DFT results

Compound, Symmetry, Theory, Result
monoclinic Fe2Rh6Pt, C2/m, DFT-r2SCAN, electric field gradient Vzz at Pt -3.98 ×10²¹ V/m²; EFG asymmetry parameter η at the Pt site 0.38
trigonal CsRbOsF6, P312, DFT-r2SCAN, electric field gradient Vzz at Os 46.0 ×10²¹ V/m²; EFG asymmetry parameter η at the Os site 0.12; Os quadrupolar coupling magnitude 957 MHz; highest Os NQR frequency 480 MHz
La2Ni3IrGe4, P4mm, DFT-r2SCAN, electric field gradient Vzz at Ir -5.20 ×10²¹ V/m²; EFG asymmetry parameter η at the Ir site 0.00; Ir quadrupolar coupling magnitude 103 MHz; highest Ir NQR frequency 51.3 MHz
LaAuZnGe2, I-4m2, DFT-r2SCAN, electric field gradient Vzz at Au -9.18 ×10²¹ V/m²; EFG asymmetry parameter η at the Au site 0.00
monoclinic La4Ag3Au, Pm, DFT-r2SCAN, electric field gradient Vzz at Au -15.9 ×10²¹ V/m²; EFG asymmetry parameter η at the Au site 0.45; Au quadrupolar coupling magnitude 210 MHz; highest Au NQR frequency 108 MHz
tetragonal HfNi2Pt, P4/mmm, DFT-r2SCAN, electric field gradient Vzz at Hf 6.06 ×10²¹ V/m²; Hf quadrupolar coupling magnitude 494 MHz; highest Hf NQR frequency 106 MHz
cubic BaAu4Sn12, Im-3, DFT-r2SCAN, electric field gradient Vzz at Au 7.60 ×10²¹ V/m²; EFG asymmetry parameter η at the Au site 0.00; Au quadrupolar coupling magnitude 100 MHz; highest Au NQR frequency 50.2 MHz
HgZn2In2I6, P-1, r2SCAN+rVV10, electric field gradient Vzz at Hg -11.4 ×10²¹ V/m²; EFG asymmetry parameter η at the Hg site 0.58; Hg quadrupolar coupling magnitude 107 MHz; highest Hg NQR frequency 56.3 MHz
hexagonal Zr3Ir2In3, P-62m, DFT-r2SCAN, electric field gradient Vzz at Ir 26.3 ×10²¹ V/m²; EFG asymmetry parameter η at the Ir site 0.00
orthorhombic ordered Hg0.5Cd0.5S, Pna21, r2SCAN+rVV10, electric field gradient Vzz at Hg -0.63 ×10²¹ V/m²; EFG asymmetry parameter η at the Hg site 0.71; Hg quadrupolar coupling magnitude 5.92 MHz; highest Hg NQR frequency 3.20 MHz
rhombohedral Ca2BiZrO6, R3, DFT-r2SCAN, electric field gradient Vzz at Bi 6.81 ×10²¹ V/m²; EFG asymmetry parameter η at the Bi site 0.00; Bi quadrupolar coupling magnitude 69.5 MHz; highest Bi NQR frequency 11.6 MHz; electric field gradient Vzz at Zr 2.45 ×10²¹ V/m²; EFG asymmetry parameter η at the Zr site 0.00
orthorhombic Sr2Au2Sn, Immm, DFT-r2SCAN, electric field gradient Vzz at Au 37.3 ×10²¹ V/m²; EFG asymmetry parameter η at the Au site 0.13
LaAuZn, P-6m2, DFT-r2SCAN, electric field gradient Vzz at Au 44.1 ×10²¹ V/m²; EFG asymmetry parameter η at the Au site 0.00
tetragonal HfRh2Pt, P4/mmm, DFT-r2SCAN, electric field gradient Vzz at Pt -7.55 ×10²¹ V/m²; EFG asymmetry parameter η at the Pt site 0.00
tetragonal ScIr4Ga3, P4/mmm, DFT-r2SCAN, electric field gradient Vzz at Ir 9.91 ×10²¹ V/m²; EFG asymmetry parameter η at the Ir site 0.29
orthorhombic MnPd4Au, Cmmm, DFT-r2SCAN, electric field gradient Vzz at Mn 0.42 ×10²¹ V/m²; electric field gradient Vzz at Au -9.71 ×10²¹ V/m²; EFG asymmetry parameter η at the Au site 0.25
Ti3Ir2CuGaAl2, Amm2, DFT-r2SCAN, electric field gradient Vzz at Ir 19.9 ×10²¹ V/m²; EFG asymmetry parameter η at the Ir site 0.36; Ir quadrupolar coupling magnitude 392 MHz; highest Ir NQR frequency 200 MHz
double perovskite Eu2MgIrO6, -, DFT-r2SCAN, electric field gradient Vzz at Ir 8.01 ×10²¹ V/m²; EFG asymmetry parameter η at the Ir site 0.84
HgCrO4, P21/c, DFT-r2SCAN, electric field gradient Vzz at Hg -35.0 ×10²¹ V/m²; EFG asymmetry parameter η at the Hg site 0.32; Hg quadrupolar coupling magnitude 328 MHz; highest Hg NQR frequency 167 MHz
orthorhombic AgAu2Sn3, Pnma, DFT-r2SCAN, electric field gradient Vzz at Ag -1.66 ×10²¹ V/m²; EFG asymmetry parameter η at the Ag site 0.94
orthorhombic MgIr2Al3, Cmmm, DFT-r2SCAN, electric field gradient Vzz at Ir -19.1 ×10²¹ V/m²; EFG asymmetry parameter η at the Ir site 0.24
tetragonal Ba2RuIrGe2, P-4m2, r2SCAN+rVV10, electric field gradient Vzz at Ge -0.99 ×10²¹ V/m²; EFG asymmetry parameter η at the Ge site 1
orthorhombic AgAuIn2, Amm2, DFT-r2SCAN, electric field gradient Vzz at Au 15.0 ×10²¹ V/m²; EFG asymmetry parameter η at the Au site 0.07; Au quadrupolar coupling magnitude 198 MHz; highest Au NQR frequency 99.0 MHz
tetragonal YZrP, I4/mmm, DFT-r2SCAN, electric field gradient Vzz at Y -3.75 ×10²¹ V/m²; EFG asymmetry parameter η at the Y site 0.00; electric field gradient Vzz at Zr -3.88 ×10²¹ V/m²; EFG asymmetry parameter η at the Zr site 0.81; Zr quadrupolar coupling magnitude 16.5 MHz; highest Zr NQR frequency 4.51 MHz
BaSr2CaRh, P4/mmm, DFT-r2SCAN, electric field gradient Vzz at Rh 0.03 ×10²¹ V/m²
orthorhombic La2YNi, Pnma, DFT-r2SCAN, electric field gradient Vzz at Ni 5.32 ×10²¹ V/m²; EFG asymmetry parameter η at the Ni site 0.39; Ni quadrupolar coupling magnitude 20.8 MHz; highest Ni NQR frequency 10.7 MHz
tetragonal TaNbNiPt, P4mm, DFT-r2SCAN, electric field gradient Vzz at Pt -17.7 ×10²¹ V/m²; EFG asymmetry parameter η at the Pt site 0.00
Ca2Pt3Al, R-3m, DFT-r2SCAN, electric field gradient Vzz at Pt -26.0 ×10²¹ V/m²; EFG asymmetry parameter η at the Pt site 0.88
trigonal RbFeOsO6, P312, r2SCAN+U, electric field gradient Vzz at Os -10.4 ×10²¹ V/m²; EFG asymmetry parameter η at the Os site 0.00; Os quadrupolar coupling magnitude 217 MHz; highest Os NQR frequency 109 MHz
rhombohedral LiHg2IO6, R-3, DFT-r2SCAN, electric field gradient Vzz at Hg 33.3 ×10²¹ V/m²; EFG asymmetry parameter η at the Hg site 0.00; Hg quadrupolar coupling magnitude 311 MHz; highest Hg NQR frequency 156 MHz
monoclinic Ag3OsBr6Cl2, C2/m, r2SCAN+rVV10, electric field gradient Vzz at Os -8.83 ×10²¹ V/m²; EFG asymmetry parameter η at the Os site 0.63; Os quadrupolar coupling magnitude 184 MHz; highest Os NQR frequency 97.7 MHz
AgMgIrF6, P-31c, DFT-r2SCAN, electric field gradient Vzz at Ir -3.60 ×10²¹ V/m²; EFG asymmetry parameter η at the Ir site 0.00; Ir quadrupolar coupling magnitude 71.1 MHz; highest Ir NQR frequency 35.5 MHz